Computed values

crystal  system  functional  remark  result
the aqueous cleavage of the Si-C bond of Si(CH2SiH3)2F-CH2SiH3 (a cluster model of SiC or SiCO) by OH⁻  3 further explicit waters, etchant at 1 mol/L, associative path  ωB97M-V/SMD//B3LYP-D4  this method missed its lab check; the change with temperature is unreliable  maximum Gibbs energy rise from the reactants or any minimum to a later transition state at 80 °C 113.1 kJ/mol; log10(k_Eyring/s⁻¹) per bond at 80 °C with 1 mol/L etchant -3.9
Si-H bond breaking by aqueous HF₂⁻ etchant on silicon (SiH(SiH₃)₂-H cluster model)  with 3 extra explicit water molecules and 1 M etchant, via an associative route  ωB97M-V/SMD//B3LYP-D4  this method missed its lab check; the change with temperature is unreliable  maximum Gibbs energy rise from the reactants or any minimum to a later transition state at 80 °C 86.0 kJ/mol; log10(k_Eyring/s⁻¹) per bond at 80 °C with 1 mol/L etchant 0.1
aqueous cleavage of the Si-O bond of Si(CH3)3-OSi(OH)3 (a cluster model of a silylated oxide or low-k film) by H2O2 (keeping its O-O bond)  with 3 extra explicit water molecules and 1 M etchant, via an associative route  ωB97M-V/SMD//B3LYP-D4  this method missed its lab check; the change with temperature is unreliable  maximum Gibbs energy rise from the reactants or any minimum to a later transition state at 80 °C 148.6 kJ/mol; log10(k_Eyring/s⁻¹) per bond at 80 °C with 1 mol/L etchant -9.1
Si–Ge bond oxidation in Si(GeH₃)F₂-GeH₃ (SiGe model cluster) by aqueous HO₂⁻  extra explicit H2O: 3, etchant: 1 mol/L, reaction type: multistep oxidation  ωB97M-V/SMD//B3LYP-D4  this method missed its lab check; the change with temperature is unreliable; another path, with a much lower barrier, may be taken instead; ωB97M-V's barriers for Ge and SiGe are far above those from measured etch rates  maximum Gibbs energy rise from the reactants or any minimum to a later transition state at 80 °C 32.6 kJ/mol; log10(k_Eyring/s⁻¹) per bond at 80 °C with 1 mol/L etchant 8.0
aqueous Si-O scission with HF as the etching species (SiF₃-OGe(OH)₃ cluster for SiGe oxide)  with 3 extra explicit water molecules and 1 M etchant, via an associative route  ωB97M-V/SMD//B3LYP-D4  this method missed its lab check; the change with temperature is unreliable  maximum Gibbs energy rise from the reactants or any minimum to a later transition state at 80 °C 44.0 kJ/mol; log10(k_Eyring/s⁻¹) per bond at 80 °C with 1 mol/L etchant 6.4
the aqueous oxidation of the Ge-H bond of GeH(SiH3)(OH)-H (a cluster model of SiGe) by peracetic acid  3 further explicit waters, etchant at 1 mol/L, one-step oxidation  ωB97M-V/SMD//B3LYP-D4  this method missed its lab check; the change with temperature is unreliable; B3LYP-D4 and ωB97M-V disagree, so the saddle may be misplaced; probably too high, as this functional overestimates saddles with a long O-O bond; ωB97M-V's barriers for Ge and SiGe are far above those from measured etch rates  maximum Gibbs energy rise from the reactants or any minimum to a later transition state at 80 °C 133.2 kJ/mol; log10(k_Eyring/s⁻¹) per bond at 80 °C with 1 mol/L etchant -6.8
the aqueous oxidation of the Ge-Si bond of Ge(SiH3)F2-SiH3 (a cluster model of SiGe) by HO2⁻  3 further explicit waters, etchant at 1 mol/L, multistep oxidation  ωB97M-V/SMD//B3LYP-D4  this method missed its lab check; the change with temperature is unreliable; ωB97M-V's barriers for Ge and SiGe are far above those from measured etch rates  Gibbs free energy barrier at 80 °C (largest rise from the reactants or any preceding minimum, including off-path minima) 63.3 kJ/mol; log10(k_Eyring/s⁻¹) per bond at 80 °C with 1 mol/L etchant 3.5
aqueous cleavage of the Si-N bond of SiF3-NHSiH3 (a cluster model of silicon nitride) by water (helped by acetic acid)  with 3 extra explicit water molecules and 1 M etchant, via an associative route  ωB97M-V/SMD//B3LYP-D4  this method missed its lab check; the change with temperature is unreliable; ωB97M-V's Si-N barriers are far below those from measured etch rates  maximum Gibbs energy rise from the reactants or any minimum to a later transition state at 80 °C 36.7 kJ/mol; log10(k_Eyring/s⁻¹) per bond at 80 °C with 1 mol/L etchant 7.4
Ga–As oxidation by H₂O₂(aq) in GaAs modeled as the Ga(OH)₂(H₂O)-AsH₂ cluster  extra explicit H2O: 4, etchant: 1 mol/L, reaction type: multistep oxidation  ωB97M-V/SMD//B3LYP-D4  this method missed its lab check; the change with temperature is unreliable; probably too high, as this functional overestimates saddles with a long O-O bond; the metal has fewer neighbors than in many solids, so may react far more easily than its film; the metal may hold too few waters; ωB97M-V's barriers on metals are below measured ones  maximum Gibbs energy rise from the reactants or any minimum to a later transition state at 80 °C 116.9 kJ/mol; log10(k_Eyring/s⁻¹) per bond at 80 °C with 1 mol/L etchant -4.4
the aqueous cleavage of the Si-N bond of Si(OH)3-NHSiH3 (a cluster model of silicon nitride) by OH⁻ with N(CH3)4⁺  3 further explicit waters, etchant at 1 mol/L, its parts already together, associative path  ωB97M-V/SMD//B3LYP-D4  this method missed its lab check; the change with temperature is unreliable; ωB97M-V's Si-N barriers are far below those from measured etch rates  maximum Gibbs energy rise from the reactants or any minimum to a later transition state at 80 °C 61.7 kJ/mol; log₁₀(k_TST/s⁻¹) per bond (80 °C, [preassociated etchant] = 1 M) 3.7
silicon–nitrogen bond rupture in a cluster model of polysilazane or hydrogen-rich nitride, SiH(NH₂)₂-NHSiH₃, on reaction with the OH⁻ anion in aqueous media  with 3 extra explicit water molecules and 1 M etchant, via an associative route  ωB97M-V/SMD//B3LYP-D4  this method missed its lab check; the change with temperature is unreliable; ωB97M-V's Si-N barriers are far below those from measured etch rates  maximum Gibbs energy rise from the reactants or any minimum to a later transition state at 80 °C 68.9 kJ/mol; log10(k_Eyring/s⁻¹) per bond at 80 °C with 1 mol/L etchant 2.7
the aqueous cleavage of the Si-N bond of Si(NHSiH3)2(NH2)-NHSiH3 (a cluster model of silicon nitride) by HF  3 further explicit waters, etchant at 1 mol/L, associative path  ωB97M-V/SMD//B3LYP-D4  this method missed its lab check; the change with temperature is unreliable; probably overstates the barrier, as another protonated group would leave first; ωB97M-V's Si-N barriers are far below those from measured etch rates  maximum Gibbs energy rise from the reactants or any minimum to a later transition state at 80 °C 72.0 kJ/mol; log10(k_Eyring/s⁻¹) per bond at 80 °C with 1 mol/L etchant 2.2